Simulation summary

FeCo2B (010) (Pnma, No. 62), 6.5 Å thin film / HSE / calculated energy gap: 0.0 eV
Na2PdH6 (111) (Fm-3m, No. 225), 4.2 Å thin film / HSE12s / calculated energy gap: 4.6 eV